First-principles data

Cr3Si-type V3Pt, -2% strain applied along the [111] axis | MACE-MPA-0 (machine-learned potential) | strain energy 3.806 meV atom⁻¹ | σ (uniaxial, tension positive) -4.373 GPa
Hf4GaO8 (space group F-43m), -0.5% biaxial strain in the (001) plane | HSE03 | theoretical band-gap energy 0.00 eV